ordered Sr₀.₂Ca₀.₈ (space group P6₃/mmc) | r2SCAN+rVV10 | volume 45 Å³/atom
Ga₂OsGe (space group P4₂/mnm) | r²SCAN | density 9.34 g/cm³ | cohesive energy 4.45 eV/atom | states at Fermi level 0.399 per eV per atom
KY(CO3)2 (space group P312) | r2SCAN, for one domain at 0 K | size of the longitudinal piezoelectric coefficient d along c 0.0 pC/N
Au₃LiO₂ (space group Ibam) | HSE | formation energy -0.4 eV/atom
Nb₄ErC₅ (space group I4/m) | r²SCAN | formation energy -0.6 eV/atom
PdBaH₂ (space group P4/mmm) | r²SCAN | formation energy -0.6 eV/atom
GaPt₂Mg (space group P4/mmm) | r²SCAN | volume 15 Å³/atom
mercuric iodate (space group P3) | GGA-PBEsol | net magnetic moment 0.0 μB/atom
Hg₂Ge₂O₅ (space group C2/m) | HSE | calculated band gap 3.3 eV
ZnSrI₄ (space group I-42m) | r2SCAN+rVV10 | net magnetic moment 0.0 μB/atom
thortveitite-type indium disilicate | an independent-particle absorption spectrum (r2SCAN, shifted to HSE06's gap) (remark: by direct transitions alone, 0.21 eV above the indirect gap) | photon energy at which absorption reaches 1 per μm 4.93 eV
CZTS (space group I-4) | an independent-particle absorption spectrum (r2SCAN, shifted to HSE06's gap) | photon energy at which absorption reaches 1 per μm 1.36 eV | electronic permittivity by independent particles 7.78 | spread of the onset of absorption between polarisations 0.07 eV | birefringence at 1550 nm 0.024 | refractive index at 1550 nm 2.85 | calculated height of the onset of absorption above the band gap 0.05 eV; vs lab value: electronic permittivity = 6.95 (Sellmeier extrapolation to infinite wavelength, spectroscopic ellipsometry), refractive index = 2.694 (at 1549.8 nm, 300 K, spectroscopic ellipsometry)
Pt₂ScLi (space group Fm-3m) | GGA-PBEsol | net magnetic moment 0.0 μB/atom
Sr2P2S6 (space group P21/c) | r2SCAN+rVV10 | largest Brillouin figure n⁷p²/ρv 1069.9 10⁻⁹ m² s/kg | change of the mean refractive index with pressure 30.72 10⁻³ per GPa | largest stress-optic coefficient 17.83 per TPa | largest acousto-optic figure of merit for longitudinal sound 38.8 10⁻¹⁵ s³/kg
Ir₂KGe₂ (space group I4/mmm) | r²SCAN | net magnetic moment 0.0 μB/atom
Ba2PdAl7 (space group P4mm) | r²SCAN | volume 23 Å³/atom
TiHf₇Ba₈O₂₄ (space group Amm2) | r2SCAN, of the electrons alone, at long wavelengths | refractive index 2.100 | birefringence 0.019
Ga₂Zn (space group P4/mmm) | GGA-PBE | density 6.23 g/cm³ | energy above competing phases 35 meV/atom | cohesive energy 2.08 eV/atom | states at Fermi level 0.32 per eV per atom
LuSCl (space group Pbcn) | r2SCAN+D4 | formation energy -2.5 eV/atom
AsSeI (space group P3m1) | HSE | calculated band gap 1.7 eV
NiRuSb2 (space group P21/m), element: Sb | r2SCAN+rVV10, harmonic | root-mean-square displacement of Sb along one axis at 298 K by r2SCAN with dispersion forces 0.070 Å
TiScN₂ (space group R-3m) | r²SCAN | least plasma energy over polarisations 5.62 eV | share of sunlight that a flat surface absorbs 46 % | transmittance of daylight through a film 200 nm thick 1 % | ratio of the second-greatest to the greatest of the three principal plasma energies 1
strontium tetrafluoroborate (space group Fm-3m) | r2SCAN+rVV10 | calculated least direct gap 8.59 eV
cesium tin bromide (space group R-3c) | r2SCAN+rVV10 | net magnetic moment 0.0 μB/atom